{"formula": "interstitial oxygen near the interface between amorphous HfO2 and the underlying amorphous In3GaZn2O8", "case": "5.8 Å into the amorphous In3GaZn2O8 from interface 2, bonded to 1 O at charge +2, bonded to 1 Ga + 2 In + 1 Zn at charge -2", "xc": "HSE06", "remark": "one site in one model; a metastable level; the glass itself may hold the carrier; the defect moves or rebonds away from this site; this method missed its lab check", "transition level above valence band of amorphous In3GaZn2O8 (0/-1) [eV]": 1.86, "transition level below conduction band of amorphous In3GaZn2O8 (0/-1) [eV]": 0.40, "transition level above valence band of amorphous HfO2 (0/-1) [eV]": 2.05, "transition level below conduction band of amorphous HfO2 (0/-1) [eV]": 3.50}
{"formula": "bixbyite In2O3", "sg": "Ia-3", "case": "O self-interstitial (O_i), overall spin moment 0 μB when the defect charge is +2, 1 μB when it is +1, metastable arrangement when it is +2", "xc": "HISS", "remark": "a lower electronic state was found; from an extrapolated curve; such values missed their lab check", "relaxation energy (charge +1, from the geometry of charge +2) [eV]": 4.56}
{"formula": "second transition state in the aqueous cleavage of the Ge-O bond of Ge(OH)3-OH by H2O2 (keeping its O-O bond)", "case": "3 further explicit waters, etchant at 1 mol/L, associative path; at this point: H transfer", "xc": "B3LYP-D4/C-PCM", "Ge-O distance (bond to the leaving group) [Å]": 1.917, "magnitude of the imaginary frequency [cm-1]": 448}
{"formula": "α-cristobalite SiO2(101) with 4.9 single silanols per nm²", "case": "reaction O-TaCl4* + NH3 → O-TaCl3(NH2)* + HCl (co-reactant's ligand exchange; following O-H* + TaCl5 → O-TaCl4* + HCl; the grafted Ta is bonded to one O and one OH of the surface), 1.63 nm² cell", "xc": "r²SCAN+rVV10", "remark": "not checked against measurements", "adsorption energy before reaction (negative if bound) [eV]": -1.49, "reaction energy (from the separated reactants to the separated products) [eV]": 0.49, "reaction energy (from the separated reactants to the separated products, at the best site found) [eV]": 0.37, "reaction energy (from the separated reactants to the adsorbed products, before desorption) [eV]": 0.04, "desorption energy of the gaseous product [eV]": 0.44}